Simulation summary

RPBE gives F in an interstitial position (F_i) in Co (space group Fm-3m, cubic) (ferromagnetic phase, F at its ground-state site, 4 Co in its first shell) a shortest F-Co interatomic distance of 1.92 angstrom and a distance between the F atom and the closest Co site of the perfect lattice of 1.54 angstrom.